{"formula": "In3Se4", "case": "neutral vacant Se site (6-fold site) in a sheet, 28-site supercell, μ_In at the In-rich limit", "xc": "BLYP", "defect formation energy [eV]": 0.16}
{"formula": "HfRhSn", "sg": "P-62c", "case": "neutral Sn on the Rh site (10-fold site), 36-atom supercell, referenced to the pure elements", "xc": "DFT-PBEsol", "defect formation energy [eV]": 2.49}
{"formula": "Ca2ZnGa3Al4", "sg": "P-4m2", "case": "neutral Al-on-Ga antisite (4-fold site), 30-atom cell, from the pure elements", "xc": "vdW-DF2", "remark": "doubtful: it includes the strain energy of another functional's geometry", "defect formation energy [eV]": -0.12}
{"formula": "Pt3Au", "sg": "R-3m", "case": "neutral B interstitial, 36-atom cell, Pt-rich", "xc": "DFT-PBEsol", "remark": "doubtful: it relaxed to a cell whose proportions differ from the given one's by over 8%", "defect formation energy [eV]": -0.42}
{"formula": "Ta5VCN5", "sg": "P3m1", "case": "neutral vacant Ta site (site 2 of 5), 48-atom supercell, referenced to the pure elements", "xc": "DFT-PBEsol", "defect formation energy [eV]": 3.90}
{"formula": "CaYAu2Ga4", "sg": "Amm2", "case": "neutral Au-on-Ca antisite, 32-atom cell, from the pure elements", "xc": "BEEF-vdW", "remark": "doubtful: it includes the strain energy of another functional's geometry", "defect formation energy [eV]": 1.97}
{"formula": "SrRh2Ga2", "sg": "I4/mmm", "case": "neutral vacant Ga site, 25-atom supercell, referenced to the pure elements", "xc": "DFT-PBEsol", "defect formation energy [eV]": 2.81}
{"formula": "ScCuZnAl", "sg": "F-43m", "case": "neutral Sc on the Cu site, 32-atom supercell, referenced to the pure elements", "xc": "PET-OMat-S (machine-learned potential)", "defect formation energy [eV]": 1.58}
{"formula": "CdAt3", "sg": "C2", "case": "neutral vacant At site (site 1 of 4), 32-site supercell, μ_Cd at the Cd-rich limit", "xc": "DFT-HSE06", "remark": "doubtful: it includes the strain energy of another functional's geometry", "defect formation energy [eV]": 1.38}
{"formula": "WMoRh2", "sg": "Pmm2", "case": "neutral vacant Mo site, 32-atom supercell, referenced to the pure elements", "xc": "DFT-PBEsol", "defect formation energy [eV]": 3.01}
{"formula": "Al7P6As", "sg": "Imm2", "case": "neutral Al on the P site (site 2 of 3), 28-atom supercell, referenced to the pure elements", "xc": "SevenNet-0 (machine-learned potential)", "defect formation energy [eV]": 2.88}
{"formula": "Zr3PbO8", "sg": "I-42m", "case": "neutral Zr vacancy (8-fold site), 24-atom cell, from the pure elements", "xc": "DFT-r2SCAN", "defect formation energy [eV]": 17.18}
{"formula": "BiSb5Se6Te3", "sg": "P1", "case": "neutral vacant Te site (next to 1 Bi and 5 Sb), 30-atom supercell, referenced to the pure elements", "xc": "DFT (LDA)", "remark": "doubtful: it includes the strain energy of another functional's geometry", "defect formation energy [eV]": 1.73}
{"formula": "InAl4P2As3", "sg": "Cm", "case": "neutral vacant Al site (site 2 of 4), 30-atom supercell, referenced to the pure elements", "xc": "DFT-PBEsol", "defect formation energy [eV]": 4.28}
{"formula": "Mg4CdZnO6", "sg": "C2/m", "case": "neutral Mg vacancy (site 1 of 2), 24-atom cell, from the pure elements", "xc": "DFT (LDA)", "remark": "doubtful: it includes the strain energy of another functional's geometry", "defect formation energy [eV]": 8.76}
{"formula": "HfNiAuAl", "sg": "P-3m1", "case": "neutral Hf vacancy, 32-atom cell, from the pure elements", "xc": "MS-PBEl", "remark": "doubtful: it includes the strain energy of another functional's geometry", "defect formation energy [eV]": 3.58}
{"formula": "In12GaSn3", "sg": "P4/mmm", "case": "neutral Sn-on-In antisite (site 5 of 5), 32-atom cell, from the pure elements", "xc": "DFT-PBEsol", "defect formation energy [eV]": -0.06}
{"formula": "MgLa2Ge2", "sg": "P4/mbm", "case": "neutral La interstitial, 30-atom supercell, referenced to the pure elements", "xc": "DFT-HSE06", "remark": "doubtful: it includes the strain energy of another functional's geometry", "defect formation energy [eV]": 2.83}
{"formula": "LaF2I", "sg": "R-3m", "case": "neutral vacant F site (6-fold site), 32-atom supercell, referenced to the pure elements", "xc": "HSE06+D3(BJ)", "remark": "doubtful: it includes the strain energy of another functional's geometry", "defect formation energy [eV]": 6.32}
{"formula": "Ti6Ga2N", "sg": "P4/mmm", "case": "neutral Ga on the Ti site (14-fold site), 36-atom supercell, referenced to the pure elements", "xc": "rev-vdW-DF2", "remark": "doubtful: it includes the strain energy of another functional's geometry", "defect formation energy [eV]": 2.56}
{"formula": "CsMg4SbBi2", "sg": "P4/mmm", "case": "neutral Cs interstitial, 32-atom cell, from the pure elements", "xc": "DFT-PBEsol", "remark": "doubtful", "defect formation energy [eV]": 2.37}
{"formula": "Mg4STe3", "sg": "Pmm2", "case": "neutral vacant S site, 32-atom supercell, referenced to the pure elements", "xc": "DFT-r2SCAN", "defect formation energy [eV]": 4.80}
{"formula": "Ta3WMo4", "sg": "P4/mmm", "case": "neutral vacant Ta site (site 1 of 2), 32-atom supercell, referenced to the pure elements", "xc": "DFT-r2SCAN", "defect formation energy [eV]": 5.12}
{"formula": "BaZnGa2Al", "sg": "I-4m2", "case": "neutral Al on the Ga site, 25-atom supercell, referenced to the pure elements", "xc": "r²SCAN+D3(BJ)+SOC", "remark": "doubtful: it includes the strain energy of another functional's geometry", "defect formation energy [eV]": 0.43}
{"formula": "Ti4Nb4Si5Ge3", "sg": "Pm", "case": "neutral Nb vacancy (next to 4 Ge, 2 Nb, 4 Si and 2 Ti), 32-atom cell, from the pure elements", "xc": "optB86b-vdW", "remark": "doubtful: it includes the strain energy of another functional's geometry", "defect formation energy [eV]": 1.56}
{"formula": "Sc2Ir5P2", "sg": "P4/mmm", "case": "neutral vacant Ir site (14-fold site), 36-atom supercell, referenced to the pure elements", "xc": "PET-OMat-S (machine-learned potential)", "defect formation energy [eV]": 1.64}
{"formula": "Si6C5Ge", "sg": "Pm", "case": "neutral vacant Si site (site 1 of 6), 24-atom supercell, referenced to the pure elements", "xc": "r²SCAN-L", "remark": "doubtful: it includes the strain energy of another functional's geometry", "defect formation energy [eV]": 0.10}
{"formula": "SnSi7Ge8", "sg": "Pmm2", "case": "neutral vacant Si site (site 1 of 5), 32-atom supercell, referenced to the pure elements", "xc": "DFT-r2SCAN", "defect formation energy [eV]": 1.81}
{"formula": "Mg3La3Ir2Au", "sg": "P31m", "case": "neutral vacant La site, 27-atom supercell, referenced to the pure elements", "xc": "DFT-PBEsol", "defect formation energy [eV]": 3.07}
{"formula": "Ni8Si", "sg": "I4/mmm", "case": "neutral Si-on-Ni antisite (next to 10 Ni and 2 Si), 27-atom cell, Ni-rich", "xc": "DFT-PBEsol", "defect formation energy [eV]": 0.34}
{"formula": "Ba2Ga3Sn", "sg": "Pmm2", "case": "neutral vacant Ba site (next to 10 Ga and 2 Sn), 24-atom supercell, referenced to the pure elements", "xc": "DFT-PBEsol", "defect formation energy [eV]": 3.02}
{"formula": "HfZrSnN", "sg": "P-6m2", "case": "neutral vacant N site, 32-atom supercell, referenced to the pure elements", "xc": "DFT-r2SCAN", "remark": "doubtful", "defect formation energy [eV]": 3.58}